Task: estimate the r²SCAN shifted to the HSE06 gap result for CaCuCmO3Cl (P4/nmm).
Answer: calculated optical absorption onset relative to Eg 0.70 eV, lowest photon energy with direct absorption coefficient α_dir ≥ 10 μm⁻¹ 3.50 eV, coefficient of direct absorption for 589 nm light 0.00 per μm and theoretical maximum power conversion efficiency of a 0.5 μm thick solar cell from direct absorption 3.0 %